formula & symmetry & system & functional & result \\
\hline
ordered GaAs$_{0.5}$Sb$_{0.5}$ & P1 & - & optPBE-vdW & theoretical gap between the highest occupied and lowest unoccupied levels 0.000 eV \\
BaWO$_{4}$ & C2/c & Si substitutional on O, 1 in 16 & DD-RSH-CAM & theoretical gap between the highest occupied and lowest unoccupied levels 3.321 eV \\
In$_{3}$GaP$_{2}$Sb$_{2}$ & P1 & Zn substitutional on Ga, 1 in 4 & r2SCAN+D3(BJ)-ATM+SOC & theoretical gap between the highest occupied and lowest unoccupied levels 0.000 eV \\
ordered Ga$_{0.25}$Al$_{0.75}$N & P$\bar{4}$m2 & neutral Al vacancy (site 2 of 2), 32-atom cell & DD-PBE0 & theoretical gap between the highest occupied and lowest unoccupied levels 1.954 eV; cell spin magnetic moment 1 μ_B; maximum local spin moment 0.391 μ_B \\